DFT results

When an O vacancy with added H near the interface of monoclinic HfO2(001) on amorphous SiO2 (0.5 Å into the monoclinic HfO2 from interface 2) is calculated with DFT-HSE06 (remark: one site in one model; includes a wider rearrangement of the stack; the passivant doesn't stay bonded at the defect; its depth differs with its charge; not checked against measurements), the binding energy (positive if bound) relative to interstitial H 3.2 Å into the amorphous SiO2 (Fermi level at the VBM of monoclinic HfO2) is -0.59 eV.